Calculated properties

1. TaW7 (Pm-3), Zr substituting for Ta, 1 in 8: optB88-vdW (remark: doubtful: it includes the strain energy of another functional's geometry) substitution energy 1.02 eV
2. ordered Mg2.5Zn0.5N2 (Pmmn), S dopant on a N site (6-fold site), 1/16 substitution: DFT-PBEsol (remark: doubtful) substitution energy 0.23 eV
3. Li2ZnGeSe4 (Pc), Sb substituting for Se (site 3 of 4), 1 in 16: DFT-r2SCAN substitution energy 2.37 eV
4. copper(III) fluoride (R-3c), Au dopant on a Cu site, 1/8 substitution: vdW-DF2 substitution energy 1.29 eV
5. Zr3IrN (Cmcm), Sn dopant on a Zr site (15-fold site), 1/18 substitution: r2SCAN+SOC (remark: doubtful: it includes the strain energy of another functional's geometry) substitution energy 1.80 eV
6. Ti3Nb2Ge3 (P63/mcm), Hf dopant on a Ti site, 1/12 substitution: PET-OMat-S (machine-learned potential) substitution energy -0.11 eV
7. SnSi2Ge3 (P21), Al dopant on a Sn site, 1/4 substitution: DFT-PBEsol (remark: doubtful) substitution energy 0.13 eV
8. manganese (Fm-3m), substitutional Cr, 1/27 substitution: SOGGA (remark: doubtful: it includes the strain energy of another functional's geometry) substitution energy 0.28 eV